With HSE06, we obtain for Fe3IrN in Pm-3m a calculated band-gap energy of 0.00 eV.

With LDA, we obtain for BaAlBr6 in Fm-3m (at a pressure of 1.5 GPa) a calculated band-gap energy of 0.00 eV.